Simulation summary

r2SCAN+SOC run on Zr6AlTe2 in P31m, Se at the Te position, 1 in 6 finished: density of states within about 0.4 eV of the Fermi energy = 0.702 states/eV per atom
BEEF-vdW run on Pb3Sn2S4Se in Imm2, neutral Pb self-interstitial, 30-atom cell, from the pure elements finished: defect formation energy = 1.85 eV